Computed values

Compound	Symmetry	Case	Method	Result
Ba3PbCl4F4	P4mm	(110) surface	r²SCAN+rVV10	E_surf 0.58 J m⁻²
TaTe3	Cmcm	-	r²SCAN+rVV10	magnetic moment 0.00 Bohr magnetons per atom
CrRh3	Pm-3m	-	DFT (r2SCAN)	magnetic moment 0.00 Bohr magnetons per atom
(10-14) Nb13Pd3 surface	R-3m	-	DFT (r2SCAN)	E_surf 2.48 J m⁻²